low quartz (SiO₂), (0001) facet, 10.9 Å film by PBE+D3(BJ) (remark: doubtful: it includes the strain energy of another functional's geometry) -> surface energy 2.37 J/m2; vs experiment: SiO2 (quartz, P3121): mean surface energy 0.78 J/m² (powder)
monoclinic InGa₂Al₂As₅ (space group Cm), (010) facet, 4.1 Å film by DFT-r2SCAN (remark: doubtful: it includes the strain energy of another functional's geometry) -> surface energy 0.58 J/m2
rhombohedral CdHgSTe (space group R3m), (112̄0) facet, 6.5 Å film by DFT-r2SCAN -> surface energy 0.22 J/m2
trigonal AlB₂P₂As (space group P3m1), (112̄0) facet, 7.0 Å film by PET-OMAD-S (machine-learned potential) -> surface energy 1.06 J/m2
orthorhombic LaSO (space group Cmce), (110) facet, 8.0 Å film by DFT-PBE (remark: doubtful: it includes the strain energy of another functional's geometry) -> surface energy 0.90 J/m2
BaWO4 (space group I41/amd), (110) surface, 8.5 Å film by DFT-PBEsol -> surface energy 0.40 J/m2
trigonal Rb₂LiFeF₆ (space group P3̄m1), (112̄0) facet, 9.1 Å film by DFT-PBE -> surface energy 0.23 J/m2
cubic Li (space group Fm3̄m), (001) facet, 4.3 Å film by PET-OMat-S (machine-learned potential) -> surface energy 0.45 J/m2
tetragonal NiCu (space group P4/nmm), (001) facet, 14.1 Å film by DFT-PBEsol -> surface energy 1.83 J/m2
hexagonal Ga₃PAs₂ (space group P6₃mc), (101̄0) facet, 3.4 Å film by DFT-PBE (remark: doubtful: it includes the strain energy of another functional's geometry) -> surface energy 0.42 J/m2
monoclinic RuIr₅ (space group C2/m), (100) facet, 6.6 Å film by DFT (LDA) -> surface energy 2.91 J/m2
orthorhombic NbMo (space group Cmmm), (100) facet, 9.6 Å film by DFT-PBEsol -> surface energy 3.39 J/m2
rhombohedral Al₃BAs₄ (space group R3m), (112̄0) facet, 7.7 Å film by PET-OMAD-S (machine-learned potential) -> surface energy 0.63 J/m2
tetragonal LuCoMnSi₂ (space group I4̄m2), (100) facet, 7.7 Å film by PET-OMat-S (machine-learned potential) -> surface energy 1.95 J/m2
tetragonal Rb₃BrI₂ (space group P4/mmm), (110) facet, 12.1 Å film by DFT-PBEsol -> surface energy 0.14 J/m2
monoclinic NbAsP (space group C2/m), (100) facet, 4.0 Å film by DFT-r2SCAN -> surface energy 1.92 J/m2